Computed values

formula & space group & case & method & remark & result \\
\hline
monoclinic HfO2 & P21/c & interstitial W, net spin 1 μB at charge +1 and 0 μB at charge 0 & HISS & the spin is unsure & ΔQ in the one-dimensional configuration coordinate diagram (+1/0) 2.74 amu^½ Å; maximum displacement of any atom between the q = +1 and q = 0 geometries 0.15 angstrom \\
3C-carborundum & - & substitutional Zn on the Si site (Zn_Si), total spin moment of 1 μB in the -1 charge state and 0 μB in the -2 charge state & HISS & - & ΔQ in the one-dimensional configuration coordinate diagram (-1/-2) 1.25 amu^½ Å; maximum displacement of any atom between the q = -1 and q = -2 geometries 0.12 angstrom \\
bixbyite diindium trioxide & - & oxygen–indium divacancy (Vac_O–Vac_In), In site with 6 O ligands, mean bond length 2.19 Å, net spin moment 1 μB when the charge is 0 and 0 μB when it is -1 & HSE06 & one charge is never the lowest (negative U) & ΔQ in the one-dimensional configuration coordinate diagram (0/-1) 3.18 amu^½ Å; maximum displacement of any atom between the q = 0 and q = -1 geometries 0.16 angstrom \\
oxygen interstitial (O_i) in the vicinity of the monolayer MoS₂/a-HfO₂ interface & - & 0.1 Å into the monolayer MoS2 from interface 2, bonded to 3 Hf at charge +2, bonded to 3 Hf at charge -2 & HSE06+D3(BJ) & one site in one model; includes a wider rearrangement of the stack; the defect moves or rebonds away from this site; this method missed its lab check; includes rebonding & ΔQ = (Σ mi ΔR_i²)^½ between charge states +2 and 0 9.6 amu^½ Å \\
C & Fd-3m & Cl on C's site, net spin 3 μB at charge 0 and 2 μB at charge -1 & HSE06 & the spin is unsure & ΔQ in the one-dimensional configuration coordinate diagram (0/-1) 1.08 amu^½ Å; maximum displacement of any atom between the q = 0 and q = -1 geometries 0.13 angstrom \\
anatase titanium(IV) oxide & - & substitutional Zn on the Ti site (Zn_Ti), total spin moment of 1 μB in the +1 charge state and 0 μB in the 0 charge state & DD-r²SCAN & the same atoms are lower as another defect & ΔQ in the one-dimensional configuration coordinate diagram (+1/0) 2.61 amu^½ Å; maximum displacement of any atom between the q = +1 and q = 0 geometries 0.21 angstrom \\
aluminium nitride & - & Al vacancy defect paired with substitutional C on the N site (Vac_Al–C_N), spin magnetic moments of 0 and 1 μB in charge states 0 and -1, respectively, metastable in charge state -1 & HISS & it has rearranged away from the named sites; one charge is never the lowest (negative U); the same atoms are lower as another defect & ΔQ in the one-dimensional configuration coordinate diagram (0/-1) 1.14 amu^½ Å; maximum displacement of any atom between the q = 0 and q = -1 geometries 0.12 angstrom \\
InGaZnO4 & P2/m & N on O's site next to Zn on Ga's site, with its cations ordered, on the O site with 1 Ga + 3 In neighbours at a mean 2.15 Å, net spin 1 μB at charge +3 and 2 μB at charge +2, in a metastable form at charge +2 & HSE06 & it has rearranged away from the named sites; an unsure charge correction & ΔQ in the one-dimensional configuration coordinate diagram (+3/+2) 3.97 amu^½ Å; maximum displacement of any atom between the q = +3 and q = +2 geometries 0.21 angstrom \\
monoclinic zirconium(IV) oxide & P2₁/c, no. 14 & N at an interstitial site (Nᵢ), spin magnetic moments of 1 and 0 μB in charge states +4 and +3, respectively, metastable in charge state +4 & HSE06 & one charge is never the lowest (negative U) & ΔQ in the one-dimensional configuration coordinate diagram (+4/+3) 2.56 amu^½ Å; maximum displacement of any atom between the q = +4 and q = +3 geometries 0.14 angstrom \\
hafnium zirconate & Pc, no. 7 & oxygen divacancy (Vac_O–Vac_O), first O site with 2 Hf and 1 Zr neighbours (average 2.11 Å), second O site with 2 Hf and 2 Zr neighbours (average 2.19 Å), total moment 1 μB in the +3 charge state and 0 μB in the +2 state, +3 state in a metastable structure & DD-r²SCAN & one charge is never the lowest (negative U); the pair isn't bound at some charges & ΔQ in the one-dimensional configuration coordinate diagram (+3/+2) 2.69 amu^½ Å; maximum displacement of any atom between the q = +3 and q = +2 geometries 0.11 angstrom \\
theta-aluminum(III) oxide & - & substitutional Si on the Al site (Si_Al), Al site with 4 O ligands, mean bond length 1.77 Å, net spin moment 0 μB when the charge is +1 and 1 μB when it is 0 & HISS & one charge is never the lowest (negative U) & ΔQ in the one-dimensional configuration coordinate diagram (+1/0) 2.34 amu^½ Å; maximum displacement of any atom between the q = +1 and q = 0 geometries 0.23 angstrom \\
gallium mononitride & - & substitutional Ca on the Ga site paired with substitutional Be on the Ga site (Ca_Ga–Be_Ga), total spin moment of 1 μB in the -1 charge state and 0 μB in the -2 charge state & HISS & the pair isn't bound at some charges & ΔQ in the one-dimensional configuration coordinate diagram (-1/-2) 1.75 amu^½ Å; maximum displacement of any atom between the q = -1 and q = -2 geometries 0.15 angstrom \\
hafnium(IV) silicate & I4₁/amd, no. 141 & antisite Si on the Hf sublattice (Si_Hf), total spin moment of 1 μB in the -1 charge state and 0 μB in the -2 charge state & HISS & - & ΔQ in the one-dimensional configuration coordinate diagram (-1/-2) 2.29 amu^½ Å; maximum displacement of any atom between the q = -1 and q = -2 geometries 0.19 angstrom \\
gallium monoarsenide & - & substitutional Rh on the Ga site (Rh_Ga), total spin moment of 2 μB in the 0 charge state and 3 μB in the -1 charge state & HSE06 & the spin is unsure & ΔQ in the one-dimensional configuration coordinate diagram (0/-1) 2.50 amu^½ Å; maximum displacement of any atom between the q = 0 and q = -1 geometries 0.11 angstrom \\
zinc monoxide & - & substitutional P on the O site (P_O), total spin moment of 1 μB in the 0 charge state and 0 μB in the -1 charge state & r²SCAN & - & ΔQ in the one-dimensional configuration coordinate diagram (0/-1) 2.36 amu^½ Å; maximum displacement of any atom between the q = 0 and q = -1 geometries 0.11 angstrom \\
zinc-blende GaP & F-43m & Cl on P's site, net spin 1 μB at charge +1 and 0 μB at charge 0 & HISS & one charge is never the lowest (negative U) & ΔQ in the one-dimensional configuration coordinate diagram (+1/0) 12.44 amu^½ Å; maximum displacement of any atom between the q = +1 and q = 0 geometries 0.93 angstrom \\
2H-tungsten(IV) sulfide & P6₃/mmc, no. 194 & substitutional Ti on the W site (Ti_W), total spin moment of 0 μB in the 0 charge state and 1 μB in the -1 charge state & HISS & - & ΔQ in the one-dimensional configuration coordinate diagram (0/-1) 0.42 amu^½ Å; maximum displacement of any atom between the q = 0 and q = -1 geometries 0.01 angstrom \\
germanium & - & Sn substitutional paired with a S substitutional (Sn_Ge–S_Ge), total spin moment of 0 μB in the +2 charge state and 1 μB in the +1 charge state & DD-r²SCAN & - & ΔQ in the one-dimensional configuration coordinate diagram (+2/+1) 1.21 amu^½ Å; maximum displacement of any atom between the q = +2 and q = +1 geometries 0.05 angstrom \\
elemental silicon & - & Si self-interstitial paired with an Au substitutional (Siᵢ–Au_Si), spin magnetic moments of 1 and 0 μB in charge states 0 and -1, respectively, metastable in charge state -1 & DD-r²SCAN & it has rearranged away from the named sites; one charge is never the lowest (negative U) & ΔQ in the one-dimensional configuration coordinate diagram (0/-1) 0.24 amu^½ Å; maximum displacement of any atom between the q = 0 and q = -1 geometries 0.01 angstrom \\
β-trisilicon tetranitride & P6₃/m, no. 176 & H at an interstitial site paired with substitutional O on the N site (Hᵢ–O_N), N site in a shell of 3 Si, mean radius 1.74 Å, charge states -1 and -2 with net moments of 1 μB and 0 μB respectively, the -1 state being metastable & DD-r²SCAN & one charge is never the lowest (negative U); it has rearranged away from the named sites; the pair isn't bound at some charges & ΔQ in the one-dimensional configuration coordinate diagram (-1/-2) 5.24 amu^½ Å; maximum displacement of any atom between the q = -1 and q = -2 geometries 0.94 angstrom \\
tetragonal strontium titanium trioxide & - & substitutional Os on the Ti site (Os_Ti), total spin moment of 3 μB in the +1 charge state and 2 μB in the 0 charge state & HISS & depends on the cell's size; may include a distortion of the host itself & ΔQ in the one-dimensional configuration coordinate diagram (+1/0) 1.43 amu^½ Å; maximum displacement of any atom between the q = +1 and q = 0 geometries 0.08 angstrom \\
indium monophosphide & - & P self-interstitial (Pᵢ), total spin moment of 1 μB in the 0 charge state and 0 μB in the -1 charge state & HISS & - & ΔQ in the one-dimensional configuration coordinate diagram (0/-1) 8.17 amu^½ Å; maximum displacement of any atom between the q = 0 and q = -1 geometries 0.44 angstrom \\
hexagonal La2O3 & P-3m1 & Sc on La's site, net spin 0 μB at charge 0 and 1 μB at charge -1 & r²SCAN & - & ΔQ in the one-dimensional configuration coordinate diagram (0/-1) 2.46 amu^½ Å; maximum displacement of any atom between the q = 0 and q = -1 geometries 0.11 angstrom \\
BN & F-43m & Co on B's site, net spin 1 μB at charge +1 and 2 μB at charge 0 & DD-r²SCAN & - & ΔQ in the one-dimensional configuration coordinate diagram (+1/0) 0.75 amu^½ Å; maximum displacement of any atom between the q = +1 and q = 0 geometries 0.09 angstrom \\
interstitial H atom near the interface of a HfO₂ layer on Ge(001) & - & 0.1 Å into the Ge from interface 2, the lower (001) face of Ge against HfO2, bonded to 1 O at charge +1, bonded to 1 O at charge -1 & HSE06 & one site in one model; one charge is only metastable; includes a wider rearrangement of the stack; the H stays a proton, with its electrons on the stack's own atoms; its depth differs with its charge; this method missed its lab check; includes rebonding & ΔQ = (Σ mi ΔR_i²)^½ between charge states +1 and 0 32.2 amu^½ Å \\
Zn_Al near the a-Al₂O₃/a-InGaZn₄O₇ interface & - & at a depth of 0.9 Å in amorphous Al₂O₃ from interface 2, 5-fold coordinated by O & HSE06 & one site in one model; the glass itself may hold the carrier; involves a charge at which the stack's own anions bond to each other; not converged with the cell's size; this method missed its lab check; includes rebonding & ΔQ = (Σ mi ΔR_i²)^½ between charge states +1 and 0 8.6 amu^½ Å \\
CuAu-I ordered As₂GaIn & P4̄m2, no. 115 & substitutional Ta on the Ga site (Ta_Ga), total spin moment of 0 μB in the +2 charge state and 1 μB in the +1 charge state & DD-r²SCAN & - & ΔQ in the one-dimensional configuration coordinate diagram (+2/+1) 1.48 amu^½ Å; maximum displacement of any atom between the q = +2 and q = +1 geometries 0.05 angstrom \\
β-gallium sesquioxide & - & O vacancy defect paired with substitutional Hf on the Ga site (Vac_O–Hf_Ga), on a 6-coordinated Ga (⟨Ga–O⟩ = 2.00 Å) and a 4-coordinated O (⟨O–Ga⟩ = 2.01 Å), M = 1 μB (q = +2) and 0 μB (q = +1), metastable structure at q = +2, +1 & HSE06 & one charge is never the lowest (negative U); the pair isn't bound at some charges & ΔQ in the one-dimensional configuration coordinate diagram (+2/+1) 3.76 amu^½ Å; maximum displacement of any atom between the q = +2 and q = +1 geometries 0.32 angstrom \\
cadmium(II) telluride & - & substitutional Pd on the Cd site (Pd_Cd), total spin moment of 2 μB in the 0 charge state and 1 μB in the -1 charge state & r²SCAN & - & ΔQ in the one-dimensional configuration coordinate diagram (0/-1) 4.86 amu^½ Å; maximum displacement of any atom between the q = 0 and q = -1 geometries 0.13 angstrom \\
α-quartz germanium(IV) oxide & - & substitutional F on the O site (F_O), spin magnetic moments of 1 and 0 μB in charge states 0 and -1, respectively, metastable in charge state 0 & HSE06 & one charge is never the lowest (negative U); it has rearranged away from the named sites & ΔQ in the one-dimensional configuration coordinate diagram (0/-1) 10.52 amu^½ Å; maximum displacement of any atom between the q = 0 and q = -1 geometries 0.94 angstrom \\
zinc-blende boron monoarsenide & - & substitutional Ge on the B site (Ge_B), total spin moment of 0 μB in the +1 charge state and 1 μB in the 0 charge state & HISS & - & ΔQ in the one-dimensional configuration coordinate diagram (+1/0) 0.35 amu^½ Å; maximum displacement of any atom between the q = +1 and q = 0 geometries 0.02 angstrom \\